Zr2BiSb in R3m, rhombohedral (-2.25% strain along [0001], no Poisson relaxation) was studied in r²SCAN+SOC, where its density of states within about 0.2 eV of the Fermi level equals 0.275 states/eV per atom and its mean Fermi velocity equals 2.884 10⁵ m/s.
Ag3BiS2Te2 in C2 was studied in r²SCAN+SOC, where its density of states within about 0.2 eV of the Fermi level equals 0.469 states/eV per atom.
ZrHfIr6 in P4/mmm, tetragonal was studied in WC, where its density of states within about 0.2 eV of the Fermi level equals 0.726 states/eV per atom.
Within TM, AuIn in P6_3/mmc, hexagonal is found to have a density of states within about 0.2 eV of the Fermi level of 0.419 states/eV per atom and a mean Fermi velocity of 10.21 10⁵ m/s.
Within vdW-DF3-opt1, MoB in I4_1/amd, tetragonal (shear strain of +0.75% between the [110] and [001] directions) is found to have a density of states within about 0.2 eV of the Fermi level of 0.338 states/eV per atom, an energy relative to the unstrained cell of 0.391 meV/atom and a shear stress of 1.631 GPa.
InGeSb2 in R-3m, rhombohedral (in the InSnSb2 lattice) was studied in r²SCAN, where its density of states within about 0.2 eV of the Fermi level equals 0.584 states/eV per atom and its mean Fermi velocity equals 9.119 10⁵ m/s.
Within LDA+U, Ca3InO in Pm-3m, cubic is found to have a density of states within about 0.2 eV of the Fermi level of 0.738 states/eV per atom.
LuCuSi in P6_3mc, hexagonal (under biaxial strain of +3% in the (0001) plane) was studied in LDA (VWN), where its density of states within about 0.2 eV of the Fermi level equals 0.165 states/eV per atom.
Li2Cu in P4/mmm, tetragonal was studied in r²SCAN, where its density of states within about 0.2 eV of the Fermi level equals 0.332 states/eV per atom, its Drude plasma energy (mean over directions) equals 7.010 eV, its Drude plasma energy (in the basal plane) equals 7.635 eV, its Drude plasma energy (along c) equals 5.555 eV, its resistivity times mean free path, ρλ (mean over directions) equals 9.351 10⁻¹⁶ Ω m² and its resistivity times mean free path, ρλ (in the basal plane) equals 8.100 10⁻¹⁶ Ω m².
TiNbTaN3 in Cm, monoclinic was studied in HSE, where its density of states within about 0.2 eV of the Fermi level equals 0.454 states/eV per atom.
CoNiAgAl in Pmm2, orthorhombic was studied in MS-B86bl, where its density of states within about 0.2 eV of the Fermi level equals 0.570 states/eV per atom, its mean Fermi velocity equals 4.109 10⁵ m/s, its spin polarisation near the Fermi level equals -42.64 % and its largest spin moment on one atom equals 1.688 μB.
Within WC, LuZrZnCd in I4/mmm is found to have a density of states within about 0.2 eV of the Fermi level of 0.950 states/eV per atom.
LaAu2Sn2 in I4/mmm, tetragonal was studied in r²SCAN, where its density of states within about 0.2 eV of the Fermi level equals 0.322 states/eV per atom.
Within optB86b-vdW, TiIr7 in Fm-3m is found to have a density of states within about 0.2 eV of the Fermi level of 0.644 states/eV per atom.
NbWSSe3 in P3m1 was studied in r²SCAN+D3(BJ), where its density of states within about 0.2 eV of the Fermi level equals 0.445 states/eV per atom.
TaOs3 in Pm-3m, cubic was studied in r²SCAN+rVV10, where its density of states within about 0.2 eV of the Fermi level equals 0.963 states/eV per atom and its mean Fermi velocity equals 4.993 10⁵ m/s.